We ran r2SCAN+rVV10 on the reaction BH3(g) → BH2* + H* (dissociative adsorption) at two neighbouring atoms of a step's edge (bare C and bare C) on otherwise H-passivated 4H-SiC(0001) surface with bilayer-high steps (in-plane supercell area 2.62 nm²) and found that its B-C bond length of the newly formed bond in the product is 1.55 Å and its H-C bond length of the newly formed bond in the product is 1.10 Å.